Simulation summary

Compound & Space group & Case & Theory & Remark & Atomic spin population (Voronoi partitioning) [electrons] \\
\hline
monoclinic HfO2 & P21/c & F on O's site next to Lu on Hf's site, charge -1, spin 1/2, on the O site with 3 Hf at a mean 2.08 Å, about C1 symmetry, nucleus: Hf with 7 O at 2.04 to 2.26 Å, 5.65 Å from the atom with the most spin & r2SCAN on HSE06 geometries & - & 0.013 \\
4H-SiC & - & O–Si defect pair (O_{i}–Si_{C}), 4H polytype, charge +1, spin 1/2, on the quasi-cubic site of C, about C1 symmetry, nucleus: C with 4 Si at 1.87 to 1.89 Å, 5.91 Å from the atom with the most spin & r2SCAN on HSE06 geometries & this charge is never the stable one & 0.026 \\
diamond cubic Si & - & Ni–Zn defect pair (Ni_{i}–Zn_{Si}), charge 0, spin 1, about C3v symmetry, nucleus: Si with 4 Si at 2.36 to 2.37 Å, 2.97 Å from the atom with the most spin, mean of 3 alike & DD-PBE0 on HSE06 geometries & the ground state is unsure & 0.013 \\